Computed values

Sn2Al3PtCa3 (P-62m, No. 189), (10-10) face, 18.8 Å thick; vdW-DF3-opt1; DOS within ~0.2 eV of EF 0.489 states/eV per atom
BaSr3Zn8Al2Sn6 (Fmm2); r2SCAN; calculated band gap 0.0 eV
PdCo4 (R-3m, No. 166); r2SCAN; speed of sound (shear waves, polycrystal) 3.098 km/s; ΘD (elastic) 452.9 K
Cu7Pt4Rh (P-3m1, No. 164); LDA; DOS within ~0.4 eV of EF 0.564 states/eV per atom
K2ScRuO6 (Fm-3m), neutral O vacancy, 40-atom cell; r2SCAN; mean outward relaxation of the nearest neighbours around the defect 0.121 angstrom; greatest distance moved by any host atom 0.154 angstrom
FeMgPO5 (P1, No. 1), neutral point defect v_Fe, 32-atom host supercell; r2SCANh; calculated max. energy gap near EF 1.817 eV; calculated E_gap (HOMO-LUMO) 1.817 eV; M_tot per cell 4 Bohr magnetons; largest on-site spin moment 3.269 Bohr magnetons
ZrHf4N4 (I4/m, No. 87), neutral point defect Hf_Zr, relative to the pure elements, supercell of 36 atoms; PBEsol; E_f 0.2 eV
HgBe3Te4 (P-43m, No. 215); WC; volume 25 Å³/atom